- BaPd₂Sb₂ (P4/nmm, No. 129): HSE06 density of states within about 0.2 eV of the Fermi energy 0.428 states/eV per atom